According to r2SCAN, LiPdCd2 (space group Fm-3m, no. 225) has a heat of formation of -0.42 eV atom⁻¹.
According to r2SCAN, Tb2FeGa8 (space group P4/mmm) has a heat of formation of -0.45 eV atom⁻¹.
According to r2SCAN+rVV10, C17H18O (space group P-1, no. 2) has a heat of formation of -0.10 eV atom⁻¹.
According to r2SCAN, La2Pd8B (space group Amm2, no. 38) has a heat of formation of -0.66 eV atom⁻¹.
According to r2SCAN, CuAu3Zn (space group C2/c, no. 15) has a heat of formation of -0.13 eV atom⁻¹.
At the r2SCAN+rVV10 level, La2AgAlSe5 (space group Cmc21) shows a heat of formation of -1.60 eV atom⁻¹.
According to r2SCAN, Ba24Sr5 (space group Cm, no. 8) has a heat of formation of 0.04 eV atom⁻¹.
At the r2SCAN level, NbMnPd14 (space group P4/mmm) shows a heat of formation of -0.24 eV atom⁻¹.
At the r2SCAN level, CuPdAsSe2 (space group Cmc2_1, no. 36) shows a heat of formation of -0.32 eV atom⁻¹.
According to r2SCAN, Mg3InSn2 (space group C2/c, no. 15) has a heat of formation of -0.07 eV atom⁻¹.
According to r2SCAN+rVV10, Fr2Au2S3 (space group C2/c, no. 15) has a heat of formation of -0.75 eV atom⁻¹.
According to r2SCAN+U, Rb6NpO6 (space group R-3) has a heat of formation of -2.05 eV atom⁻¹.